First-principles data

- amorphous SiO2 layer between (110)-oriented molybdenum electrodes with an additional 1.8 oxygen atoms per square nanometre, added Ti atom (bonded to 3 O at 1.88 to 2.04 Å and 2 Mo at 2.59 to 3.51 Å; 2.5 Å into the amorphous SiO2 from the electrode's outer plane) at Ti on Si's site (2.5 Å into the amorphous SiO2 from the electrode's outer plane) in a stack: LAK ΔSCF on r2SCAN geometries (remark: atoms' shifts narrowly missed their lab check; one small model of the interface; the stack has a lower, rebuilt form; includes a wider rearrangement of the stack; a final state screened by an electron from the metal, up to 1 eV under the poorly screened one; the oxide's binding energies are probably too high) Fermi-level-referenced Ti 2p3/2 binding energy (calibrated with one measured line) 455.32 eV
- hydroxylated ZnO(10-10) surface of wurtzite with 3.0 terminal OH, 3.0 bridging OH and 3.0 H2O molecules per nm², Ti atom (in C9H21O3Ti; bonded to 3 O, and to O of the surface) of the adsorbed product of the step O-H* + Ti(OiPr)4 → O-Ti(OiPr)3* + iPrOH, coverage 0.75 per nm²: PBEsol ΔSCF on r2SCAN+rVV10 geometries (remark: its lab check passed, but had no case like this; its calibration, in a metal, may not carry over; the product may have lower forms; less sure, as electrons probably drifted into a level that the hole pulls down; less sure for a transition metal in a compound) Ti 2p3/2 BE (vs. E_vac of the adsorbate-free surface, one-point calibration to experiment) 460.96 eV
- hydroxylated (001) surface of anatase TiO2 with 4.7 terminal OH groups per nm², surface Ti atom (bonded to 6 O; 1.5 Å below the adsorbate-free surface's top heavy atom) beside the adsorbed product of the step O-Ti(OMe)3* + H2O → O-Ti(OH)(OMe)2* + MeOH (earlier: Ti(OMe)4 monomer binds at O-H and loses OMe as MeOH), coverage 0.78 per nm²: r2SCAN ΔSCF on r2SCAN+rVV10 geometries (remark: its lab check passed, but had no case like this; the real surface's full reconstruction is left out; its calibration, in a metal, may not carry over; the product may have lower forms; less sure for a transition metal in a compound) Ti 2p3/2 BE (vs. E_vac of the adsorbate-free surface, one-point calibration to experiment) 463.52 eV
- clean (010)-oriented NiSi surface (Pnma convention, b shorter than a and c), Ti atom (bonded to 4 O, and to 2 Ni of the surface) of intact adsorbed Ti(OMe)4, coverage 0.89 per nm²: RPBE ΔSCF on r2SCAN+rVV10 geometries (remark: its lab check passed, but had no case like this; the thin slab distorts; the surface is metastable, as it has a lower form; partly dissociated, with a bond stretched by over 18%; its calibration, in a metal, may not carry over; less sure for a transition metal in a compound) Ti 2p3/2 BE (vs. EF, one-point calibration to experiment) 455.40 eV